V_O + N near the interface of amorphous SiO<sub>2</sub> on beta-Ga<sub>2</sub>O<sub>3</sub>(-201), 1.0 Å into the β-Ga2O3 from interface 1
functional: DFT-HSE06
remark: one site in one model; not checked against measurements
passivation reaction energy (negative if exothermic) exchanging atoms with N2 molecules (Fermi level at mid-gap of β-Ga2O3): 1.74 eV
passivation reaction energy (negative if exothermic) from NH3, releasing 3/2 H2 (Fermi level at mid-gap of β-Ga2O3): 2.86 eV

near-interface V_O plus N for Al<sub>2</sub>O<sub>3</sub> on As-terminated GaAs(001), 1.8 Å into the amorphous Al2O3 from interface 1, the upper As-terminated (001) face of GaAs against Al2O3
functional: DFT-HSE06
remark: one site in one model; not checked against measurements
E<sub>pass</sub> (vs. N<sub>2</sub> molecules, E<sub>F</sub> at GaAs midgap, exothermic if negative): -3.60 eV
passivation energy E<sub>pass</sub> (NH<sub>3</sub> in, 3/2 H<sub>2</sub> out, negative = exothermic) at midgap Fermi level of GaAs: -2.48 eV